Formula & Case & Method & Remark & Log10 of the equilibrium fractional coverage by the intact molecule, ignoring reactions (250 °C) \\
\hline
aminated monoclinic HfO2(001), with 3.8 bridging NH2 and 3.8 bridging OH per nm² & HfCl4 adsorbed on a full inhibitor layer of butanethiol (bound by BuSH + NH2* → C4H9S* + NH3; 3.8 per nm²), less one molecule per cell,, 1.06 nm² cell, gas at 10 Pa & transition-state theory on optB88-vdW//r2SCAN+rVV10 & not checked against measurements; the slab has a lower form; with estimated vibrations & 0.0 \\
β-Si3N4(0001) with 6.0 OH and 6.0 NH per nm², carrying the product of O-H* + Ru(PhEt)(Et-chd) → O-Ru(PhEt)(Et-chd·H)* & H2 adsorbed, 1.50 nm² cell, gas at 10 Pa & transition-state theory on optB88-vdW//r2SCAN+rVV10 & not checked against measurements; the slab has a lower form & -7.2 \\
(101)-oriented α-cristobalite SiO2 capped with 4.9 NH2 per nm² of surface & MoOCl4 adsorbed, 1.63 nm² cell, gas at 10 Pa & transition-state theory on HSE06-D3(BJ)//r2SCAN+rVV10 & not checked against measurements; the slab has a lower form; the surface is metastable, as it has a lower form & -1.5 \\
TiN(100) (clean surface) & Mo(CO)6 adsorbed on a full inhibitor layer of bis(dimethylamino)dimethylsilane (bound by SiMe2(NMe2)2 → SiC4H12N* + C2H6N*; 1.1 per nm²), less one molecule per cell,, 1.78 nm² cell, gas at 10 Pa & transition-state theory on r2SCAN+rVV10 & not checked against measurements; its electronic state is in doubt; with estimated vibrations & 0.0 \\
Ru(0001) (clean surface) & trihydrido(trimethylamine)aluminium adsorbed on a full inhibitor layer of butanethiol (bound by BuSH → C4H9S* + ½ H2; 5.7 per nm²), less one molecule per cell,, 1.57 nm² cell, gas at 10 Pa & transition-state theory on rev-vdW-DF2//r2SCAN+rVV10 & not checked against measurements; with estimated vibrations & -8.8 \\
a-Al2O3 with an OH site density of 7.2 sites/nm² & Mo(CO)6 adsorbed on a full inhibitor layer of trimethoxy(phenyl)silane (bound by SiPh(OMe)3 + H* → SiC8H11O2* + CH4O; 1.8 per nm²), 1.11 nm² cell, gas at 10 Pa & transition-state theory on r2SCAN+rVV10 & not checked against measurements; one patch of a glass that a learned potential made; the slab has a lower form; with estimated vibrations & -7.5 \\
Cu(111) (clean surface) & HfCl4 adsorbed on a full inhibitor layer of phenol (bound by phenol → C6H5O* + ½ H2; 4.7 per nm²), 1.48 nm² cell, gas at 10 Pa & transition-state theory on r2SCAN+rVV10 & not checked against measurements; with estimated vibrations & -9.7 \\
W(110) (clean surface) & H2O adsorbed on a full inhibitor layer of pyrrole (bound by pyrrole → C4H4N* + ½ H2; 4.7 per nm²), 1.48 nm² cell, gas at 10 Pa & transition-state theory on rev-vdW-DF2//r2SCAN+rVV10 & r2SCAN+rVV10 missed its lab check on layers' densities and losses & -7.3 \\